Calculated properties

* IrO$_{2}$ (No. 136), tantalum diffusion via vacancies, substitutional on the Ir site, paired with an Ir vacancy, chemical potentials limited by the elemental phases or spontaneous vacancy formation, competing compounds neglected: optB86b-vdW on r²SCAN geometries (remark: the same calculation in r2SCAN missed its lab check; a lower path may be missing; diffusion in real samples may be far faster) activation energy of diffusion with equilibrium vacancies (Ir-rich) 7.28 eV, activation energy of diffusion with equilibrium vacancies (O-rich) 4.45 eV
* bare m-HfO$_{2}$(001) surface, C atom (bonded to 3 C, and to Hf of the surface) of intact adsorbed Ru(EtCp)2, coverage 0.95 × 10¹⁴ cm⁻²: r²SCAN on r²SCAN+rVV10 geometries (remark: the surface is metastable, as it has a lower form; partly dissociated, with a bond stretched by over 18%; a bond of the surface opens) Bader charge of C (ground state) -0.03 e